Calculated properties

Q: What does SOGGA give for Sr2Mn4PbGe3 (Amm2)?
A: The volume is 19 Å3/atom.

Task: estimate the rMS-RPBEl result for Ti6CuRu2Zn3 (Cmmm).
Answer: volume 15 Å3/atom